First-principles data

second transition state in the aqueous cleavage of the Si-H bond of Si(OSiH3)3-H (a cluster model of silicon's native oxide) by HF with H3O⁺, 3 further explicit waters, etchant at 1 mol/L, its parts already together, associative path; at this point: Si-H breaks and H transfer by B3LYP-D4/C-PCM => Si–H(leaving group) distance 1.657 Å, imaginary-mode frequency νi (magnitude) 698 cm⁻¹
bare W(110), one impact of a neutral 50 eV Ar atom, incident along the normal, on a line that passes 0.87 Å from W at the top and 0.84 Å from W 2.1 Å below the top, slab at 0 K, depths below the host's highest atom, negative above it by r2SCAN molecular dynamics (remark: one trajectory, not a mean) => distance from the projectile to the nearest atom at 24 fs 1.47 Å, distance from the projectile to the nearest atom at 30.2 fs 1.80 Å, distance from the projectile to the nearest atom at 44.3 fs 2.02 Å, distance from the projectile to the nearest atom at 56.2 fs 3.13 Å, distance from the projectile to the nearest atom at 62 fs 3.46 Å, distance from the projectile to the nearest atom at 73.5 fs 4.33 Å
the reaction Rh(C2H4)2(acac)* + O* → Rh(C2H4)2* + CH3C(O)2CHC(CH3)O* on Rh(111), acac: acetylacetonate by rev-vdW-DF2 (remark: this method puts whole depositions too far uphill) => ΔE of reaction with adsorbates at infinite separation 0.90 eV
dissociative electron attachment to gas-phase LaCl2(NCO) yielding LaCl(NCO)⁻ + Cl by r2SCAN-D4//ωB97X-D3(BJ) (remark: not checked against measurements) => thermochemical threshold at 0 K 4.00 eV